Calculated properties

Crystal & Symmetry & System & Theory & Remark & On-site force constant of Sc (softest direction) [eV/Å²] & On-site force constant of Sc (intermediate direction) [eV/Å²] & On-site force constant of Sc (stiffest direction) [eV/Å²] \\
\hline
β-silicon nitride & - & substitutional Sc on the Si site (Sc_Si), charge state -1 & DFT-PBEsol & its small supercell probably lowers the symmetry & 19.0 & 24.4 & 29.6 \\
C & Fd-3m & Sc on C's site, charge +1 & DFT-HSE06 & rough, as its electronic state depends on the k-points & 16.5 & 32.4 & 62.4 \\
monoclinic hafnia & P21/c & substitutional Sc on the Hf site (Sc_Hf), charge state -1 & DFT-HSE06 & - & 14.9 & 16.2 & 16.8 \\